Crystal & System & Functional & Remark & ΔE$_{seg}$(L6→L1, the top layer), negative for favourable segregation [eV] & 6th-to-2nd-layer segregation energy, negative when segregation is favoured [eV] & Segregation energy from the sixth atomic layer to the third atomic layer, negative if favourable [eV] & ΔE$_{seg}$ (L6 → L4), <0 favourable [eV] \\
\hline
clean GaN(10-10) & neutral As atom on N's site, 1.32 nm² cell & ωB97M-V//r2SCAN+rVV10 & r2SCAN+rVV10 missed its lab check & -3.15 & -0.82 & -0.38 & -0.07 \\
clean InP(110) & neutral Sb atom on P's site, 1.47 nm² cell & rev-vdW-DF2//r2SCAN+rVV10 & r2SCAN+rVV10 missed its lab check & -0.70 & -0.11 & -0.12 & -0.02 \\
clean InN(10$\bar{1}$0) surface & neutral Zn atom on In's site, 1.61 nm² surface cell & HSE06-D3(BJ)//r2SCAN+rVV10 & r2SCAN+rVV10 missed its lab check; may include the trapping of the dopant's carrier & -1.67 & -0.57 & -0.48 & -0.20 \\
clean InSb(110) surface & neutral S atom on Sb's site, 1.80 nm² surface cell & HSE06-D3(BJ)//r2SCAN+rVV10 & r2SCAN+rVV10 missed its lab check; its electronic state is in doubt & -0.78 & -0.28 & 0.00 & -0.05 \\
clean InAs(110) surface & neutral Sb atom on As's site, 1.57 nm² surface cell & RPBE//r2SCAN+rVV10 & r2SCAN+rVV10 missed its lab check & -0.33 & -0.05 & -0.08 & 0.00 \\
Si(110) surface covered with adsorbed chlorine & neutral Pb atom on Si's site, 1.25 nm² surface cell & rev-vdW-DF2//r2SCAN+rVV10 & r2SCAN+rVV10 missed its lab check; includes the strain of a crowded layer & 0.20 & -0.14 & -0.08 & -0.06 \\
clean InN(10$\bar{1}$0) surface & neutral P atom on N's site, 1.61 nm² surface cell & RPBE//r2SCAN+rVV10 & r2SCAN+rVV10 missed its lab check & -1.58 & -0.27 & -0.31 & -0.03 \\